D022 Al3Nb
functional: HSE06 hybrid DFT
density of states within about 0.4 eV of the Fermi level: 0.125 states/eV per atom
highest zone-centre vibration of the computed cell: 386.1 cm⁻¹

monoclinic RuSbAs (space group P2_1/c)
functional: DFT-LDA
density of states within about 0.4 eV of the Fermi level: 0.695 states/eV per atom

hcp Sc (space group P63/mmc)
functional: optB88-vdW
density of states within about 0.4 eV of the Fermi level: 1.789 states/eV per atom

triclinic SnZrTiWS8 (space group P-1)
functional: r2SCAN meta-GGA
density of states within about 0.4 eV of the Fermi level: 0.332 states/eV per atom

hexagonal Ag6Mg4SrBa (space group P6/mmm)
functional: r2SCAN meta-GGA
density of states within about 0.4 eV of the Fermi level: 0.444 states/eV per atom

Zr2ZnN (space group C2/m)
functional: HSE12s
density of states within about 0.4 eV of the Fermi level: 0.379 states/eV per atom

In3N2P (space group P3m1), +1% uniaxial strain along [11-20]
functional: HSE06 hybrid DFT
density of states within about 0.4 eV of the Fermi level: 0.048 states/eV per atom
energy relative to the unstrained cell: 0.629 meV/atom
uniaxial stress, positive in tension: 1.165 GPa

orthorhombic Al4V3MnY2C2 (space group Fmmm)
functional: DFT (PBEsol)
remark: not the ground state
density of states within about 0.4 eV of the Fermi level: 0.648 states/eV per atom
spin polarisation near the Fermi level: 0.18 %
shear modulus (Hill average): 76.63 GPa
Young's modulus (Hill average): 192.9 GPa
largest spin moment on one atom: 1.386 μB
Poisson's ratio (Hill average): 0.259

orthorhombic FeRuSrGe2 (space group F222)
functional: HSE06 hybrid DFT
density of states within about 0.4 eV of the Fermi level: 0.286 states/eV per atom
spin polarisation near the Fermi level: 20.38 %
largest spin moment on one atom: 3.067 μB

GeTe2 (space group P21/c), at 3 GPa
functional: r²SCAN+D3(BJ)+SOC
density of states within about 0.4 eV of the Fermi level: 0.210 states/eV per atom

orthorhombic Cu2Co2NiTa (space group Imm2)
functional: TM
density of states within about 0.4 eV of the Fermi level: 0.836 states/eV per atom
spin polarisation near the Fermi level: -27.18 %
largest spin moment on one atom: 0.965 μB

MgSc3Fe2 (space group P4/mmm)
functional: optB88-vdW
density of states within about 0.4 eV of the Fermi level: 1.034 states/eV per atom